Computed values

Calculations on the yttrium mercury selenide Y2HgSe4 (No. 227) with r2SCAN+rVV10 yield a net moment of 0.0 μB/atom.
With r2SCAN, we obtain for the chromium titanium oxide CrTi2O4 (No. 227) a net moment of 0.8 μB/atom.
Calculations on the rubidium sodium nickel fluoride Rb3Na2Ni2F12 (No. 160) with r2SCAN+U yield a net moment of 0.2 μB/atom.
Calculations on the lutetium actinium sulfide LuAcS3 (No. 63) with r2SCAN+rVV10 yield a net moment of 0.0 μB/atom.
With r2SCAN+U, we obtain for the lithium iron oxide Li5Fe4O9 (No. 12) a net moment of 0.1 μB/atom.
Calculations on the cesium potassium cadmium oxide CsKCdO2 (No. 15) with r2SCAN yield a net moment of 0.0 μB/atom.
Calculations on the scandium zirconium germanide ScZrGe2 (No. 38) with r2SCAN yield a net moment of 0.0 μB/atom.
With HSE06, we obtain for LuY2O4I (Cmcm) a net moment of 0.0 μB/atom.
Calculations on the barium magnesium antimonide BaMg5Sb4 (No. 164) with HSEsol yield a net moment of 0.0 μB/atom.
Calculations on ClF5Te (No. 31) with r2SCAN+D4 yield a net moment of 0.0 μB/atom.
Calculations on Zr2PbC (P63/mmc) with r2SCAN yield a net moment of 0.0 μB/atom.
Calculations on P3SU3 (No. 148) with r2SCAN yield a net moment of 1.0 μB/atom.